CCSD(T)//ωB97X-D3(BJ) gives the gas-phase dissociation MoOCl2 → MoOCl + Cl (remark: not checked against measurements; some of this molecule's thresholds have a large triples correction) a bond dissociation energy at 0 K of 4.35 eV.
r²SCAN-D4//ωB97X-D3(BJ) predicts that the gas-phase dissociation InMe2 → InMe + CH3 (remark: not checked against measurements) has a bond dissociation energy at 0 K of 1.07 eV.